Crystal  Space group  System  Theory  Remark  Result  observed
Tl2SCl6  Immm, #71  -  r²SCAN+rVV10  doubtful  average electron effective mass 0.55 m_e  -
SiBr2Cl  C2/m, #12  under 1.5 GPa pressure  evGW@r²SCAN  -  theoretical lowest direct band-gap energy E_dir 7.468 eV  -
H  P63/mmc, #194  under 1 GPa pressure  rVV10  doubtful: two programs disagree under rVV10  theoretical lowest direct band-gap energy E_dir 7.694 eV  H2 (solid, P63/mmc) at ambient pressure: band gap 15.0 eV (solid molecular hydrogen)
LiAlS2  P-3m1, #164  -  r²SCAN+D3(BJ)  -  average electron effective mass 0.43 m_e  -
Cs2CuCl  Cmcm, #63  in the Cs2AgCl lattice  r²SCAN  without LO-TO splitting  highest Γ-point phonon frequency 133 cm-1  -
ordered Cs0.75Rb1.25Te  Pm, #6  -  r²SCAN  -  V/N 49.6 Å³/atom  -
L12 Fe3Pt  Pm-3m  -  HSE06  -  softest optical mode frequency at q = 0 (negative if unstable) 134.8 cm-1  -
HfVCS  P-6m2, #187  -  PET-MAD-S 1.6 (machine-learned potential)  -  V/N 13.2 Å³/atom  -
Lu2Tl2SSe3  P3m1  -  GGA-PBEsol  -  elastic constant C13 30.83 GPa; elastic constant C33 90.17 GPa; elastic constant C44 27.11 GPa; Poisson's ratio (Voigt–Reuss–Hill average) 0.263; vL (polycrystal) 3.188 km/s; isotropic aggregate VS 1.808 km/s  -
Ru2CuAl  Fm-3m, #225  -  HSE06  -  isotropic aggregate VS 3.230 km/s; Debye temperature ΘD from the average sound velocity 458.7 K  -
MgY3C  Pm-3m  -  HSE06  -  formation energy per atom -0.31 eV per atom  -
Sc2CdO4  R3m  -  GGA-PBEsol  -  average electron effective mass 0.45 m_e  -
TeO3  R-3c  +3% uniaxial strain along [0001], other dimensions held  r²SCAN  -  E_strain 8.958 meV atom⁻¹; applied uniaxial stress (σ > 0 for tension) 8.756 GPa  -
Ga2AlBP4  R3m, #160  (11-20) biaxial strain, ε = -0.75%  r²SCAN  doubtful  static εr 10.6  -
IrAsTe  Pmn21, #31  -  GGA-PBEsol  -  formation energy per atom -0.41 eV per atom  -
Ga3AlNAs3  P3m1, #156  -  HSE06  -  V/N 19.9 Å³/atom  -